Within r2SCAN, Pb-substituted Si3Ge (P-4m2, 2.08% of Si atoms replaced, dopant density 7.5×10²⁰ cm⁻³) (ordered-alloy crystal, periodically repeated neutral dopant, C2v site next to 2 Si and 2 Ge, fixed undoped r2SCAN cell, no spin–orbit coupling) (remark: the same calculation in HSE06 missed its lab check; another form is close in energy, and other methods may prefer it) is found to have a calculated bandgap shift upon doping, measured between the host-like band edges of -0.041 eV.
the aqueous equilibrium [Fe(H2O)6]²⁺ + C10H12N2O8⁴⁻ ⇌ [Fe(C10H12N2O8)]²⁻ + 6 H2O (ligand, in any protonation state: ethylenediaminetetraacetate) was studied in ωB97M-V/SMD//B3LYP-D4 with no outer waters (remark: this method missed its lab check; the method's mean absolute error on like measurements is 9.3 log units), where its decadic logarithm of the complexation constant at 25 °C equals 43.8 and its standard reaction Gibbs energy at 25 °C equals -250.1 kJ mol⁻¹.
A C atom (in C9H21O3Ti; bonded to H, O and 2 C; one of 3 alike) of the adsorbed product of the step Ti(OiPr)4 → Ti(OiPr)3* + OiPr* on pristine TiN (100) facet (0.86 nm⁻² coverage) was studied in r²SCAN ΔSCF on r²SCAN+rVV10 geometries (remark: not checked against measurements; not fully relaxed in its magnetic state; the product may have lower forms), where its initial-state part of the C 1s shift (relative to C bonded to H, O and 2 C in gaseous Ti(OiPr)4, after adding the adsorbate-free surface's work function) equals 0.61 eV.
Interstitial V at the 90° Shockley partial in Si (space group Fd-3m) (Burgers vector 1/6⟨112⟩, line along ⟨110⟩, glide plane (111), core structure: glide set, with the double-period reconstruction, one defect per 15.4 Å of line) was studied in HSE06 on r²SCAN geometries (remark: the same calculation in r2SCAN missed its lab check), where its defect–dislocation binding energy for q = +1, positive for attraction equals 0.43 eV, its defect–dislocation binding energy for q = +2, positive for attraction equals 0.26 eV and its defect–dislocation binding energy for q = 0, positive for attraction equals 0.44 eV.
Within HSE06 on r²SCAN geometries, Y replacing Ga at an edge-type threading dislocation with an a-type Burgers vector in gallium mononitride (space group P63mc) (Burgers vector 1/3⟨11-20⟩, line along [0001], glide plane (1-100), core structure: 8 ring, one defect per 10.4 Å of line) (remark: not checked against measurements) is found to have a most stable charge state at the dislocation core with the Fermi level at mid-gap of 0.00 e and a lowest-formation-energy charge state in the bulk crystal, E_F at midgap of 0.00 e.
A surface Ge atom (bonded to 3 Ge, and to C of the adsorbate; 1.6 Å below the adsorbate-free surface's top heavy atom) beside reacted InMe3 (split into C2H6In (on O) and CH3 (on Ge)) on OH/H-terminated Ge(100)-(2×1) (one of each per dimer, all OH on the same side of the dimer row) (0.78 nm⁻² coverage) was studied in r²SCAN ΔSCF on r²SCAN+rVV10 geometries (remark: its lab check passed, but had no case like this; a 3p hole stands in for the 3d one; other products may be lower), where its Ge 3d5/2 core ionization energy (relative to the vacuum level of the surface with no adsorbate, calibrated using one experimental peak) equals 34.00 eV, its Ge 3d5/2 relative binding energy (substrate line set to zero) equals 0.16 eV, its initial-state Ge 3d5/2 chemical shift referenced to the substrate signal equals 0.00 eV and its final-state relaxation term in BE(Ge 3d5/2) − BE(substrate Ge 3d5/2) equals 0.16 eV.
Within PBEsol on HSE06 geometries, La on Hf's site next to W on Hf's site in monoclinic HfO2 (space group P21/c) (charge -2, spin 3/2, about C1 symmetry, nucleus: La with 7 O at 2.24 to 2.48 Å, part of the defect, 3.83 Å from the atom with the most spin) is found to have a spin density integrated over the atom's Voronoi cell of 0.016 electrons.
the gas-phase ion-pair formation e⁻ + SbCl2(NEt2) → SbCl2⁻ + NEt2⁺ (rearranged) + e⁻ was studied in ωB97M-V//ωB97X-D3(BJ) (remark: not checked against measurements; a ground state's spin is unsure), where its thermodynamic threshold energy at 0 K equals 5.56 eV.
A substitutional Ag impurity at the Zn site in zinc-blende ZnSe (space group F-43m) (total magnetic moment 1 μB for q = 0 and 0 μB for q = -1) was studied in DD-r²SCAN (remark: such values missed their lab check), where its vertical photoluminescence energy for electron capture at charge 0 equals 2.10 eV, its vertical photoionisation energy for electron release from charge state -1 equals 2.42 eV, its photon energy of vertical emission on hole capture at charge -1, if radiative equals 0.39 eV and its vertical absorption energy for exciting a valence band electron to the defect at charge 0 equals 0.71 eV.
gaseous VBr3 (name: vanadium tribromide) was studied in binary-encounter-Bethe (BEB) theory on G0W0 levels//ωB97X-D3(BJ) (remark: not checked against measurements), where its Maxwellian EII rate coefficient at kT_e = 2 eV equals 4.6e-16 m³/s, its Maxwellian EII rate coefficient at kT_e = 3 eV equals 4e-15 m³/s, its Maxwellian EII rate coefficient at kT_e = 5 eV equals 2.6e-14 m³/s and its Maxwellian EII rate coefficient at kT_e = 10 eV equals 1.3e-13 m³/s.
Within r2SCAN, an In atom (neighbours O at 2.08, 2.10 and 2.11 Å; H at 1.77 and 2.19 Å; nearest metal Ga at 3.19 Å; 1.77 Å from the defect) at an O vacancy holding two H (charge 0; as two H on metals; the missing O was bonded to 1 In and 2 Ga; nearest metals In at 1.9 Å, Ga at 2.0 Å, Ga at 2.5 Å, Ga at 3.2 Å and Ga at 3.6 Å) in amorphous In-Ga-Zn oxide (In:Ga:Zn = 2:3:1) (remark: such values missed their lab check, which had only other elements; a learned potential made the glass; includes a lasting rearrangement of the glass) is found to have a quadrupole coupling constant C_Q of ¹¹⁵In of -259 MHz and an EFG asymmetry parameter η of 0.32.
Within HSE06 ΔSCF on r²SCAN geometries, a Ga atom (with a share of the trapped electrons; neighbours O at 1.88, 1.90 and 1.90 Å; nearest metal Ga at 2.39 Å; 1.27 Å from the defect) at an O vacancy with one H 3.7 Å away (charge -1; as H on metal; the missing O was bonded to 1 Ga and 3 Zn; the metals nearest to the vacant site are Ga at 1.3 Å, Ga at 1.7 Å, Zn at 2.3 Å, Zn at 3.3 Å and Zn at 3.4 Å) in amorphous 1:3:6 indium-gallium-zinc oxide (remark: not checked against measurements; a learned potential made the glass; metals trap two of the electrons, and in HSE06 such forms are almost never as stable as charge +1; without the cell's charged background, about 0.2 eV higher per unit of positive charge) is found to have a ΔE_B(Ga 2p) with respect to the pristine-film Ga average of -0.50 eV.
Within HSE06 on r²SCAN geometries, a Zn atom (bonded to 4 O; to 5 O without the defect; 2.73 Å from the defect) at an O vacancy (charge +2; the missing O was bonded to 3 In and 1 Zn; nearest metals In at 2.3 Å, In at 2.3 Å, In at 2.6 Å, Zn at 2.7 Å and In at 3.3 Å) in amorphous In-Zn oxide (In:Zn = 2:1) (remark: such values missed their lab check; a learned potential made the glass; includes a lasting rearrangement of the glass) is found to have a C_Q (e²qQ/h) of ⁶⁷Zn of 30.9 MHz.
A substitutional Mo impurity at the In site in bixbyite diindium trioxide (space group Ia-3) (charge +2, spin 1/2, on the In site with 6 O at a mean 2.19 Å, about C2 symmetry, nucleus: O with 1 Mo at 1.93 Å and 3 In at 2.29 to 2.36 Å, 1.93 Å from the atom with the most spin, mean of 2 alike) was studied in r²SCAN on HSE06 geometries (remark: in a test radical the isotropic part was over 25% off the all-electron value), where its isotropic ¹⁷O HFCC equals -7.81 MHz and its ¹⁷O dipolar hyperfine coupling T (A∥ = a_iso + 2T) equals -7.55 MHz.
Within TASK on r²SCAN+rVV10 geometries, substitutionally As-doped HfS2 (P-3m1, 1.04% of S sites, 3.1×10²⁰ cm⁻³) (layered bulk crystal, periodic neutral dopants, pristine r2SCAN+rVV10 cell, no SOC) (remark: not checked against measurements) is found to have a calculated mean energy of the lowest minority-spin As p level in the gap (above the valence band edge) of 0.16 eV, a calculated bottom of the lowest minority-spin As p level in the gap (above the valence band edge) of 0.07 eV, a calculated top of the lowest minority-spin As p level in the gap (above the valence band edge) of 0.30 eV, a filling of the lowest minority-spin As p level in the gap of 100 % and a share on As of the lowest minority-spin As p level in the gap of 30 %.
the gas-phase abstraction Mo((CH3)3CN)2(N(CH3)2)2 + CH3 → Mo((CH3)3CN)2(CH3NCH2)(N(CH3)2) + CH4 was studied in PW6B95-D3(BJ)//ωB97X-D3(BJ) (remark: the same calculation in ωB97M-V missed its lab check on activation energies), where its activation enthalpy ΔH‡ at 298 K for the doublet pathway from isolated reactants equals 17.6 kJ mol⁻¹.